Fe2 Ra1 Se4 (I4/m)
functional: r2SCAN+rVV10 shifted to the HSE06 gap
long-wavelength index of refraction: 2.83
optical dielectric constant: 8.04
589 nm refractive index: 3.58
birefringence in the long-wavelength limit: 0.218
birefringence Δn at 589 nm: 0.371
photon energy at which the direct absorption coefficient reaches 1 μm⁻¹: 2.22 eV

At6 Rb2 Ti1 (Fm3̄m)
functional: r2SCAN+rVV10 shifted to the HSE06 gap
long-wavelength index of refraction: 2.56
optical dielectric constant: 6.58
589 nm refractive index: 2.03
photon energy at which the direct absorption coefficient reaches 1 μm⁻¹: 1.50 eV
calculated absorption onset relative to the band gap: 0.10 eV
photon energy at which the direct absorption coefficient reaches 10 μm⁻¹: 1.81 eV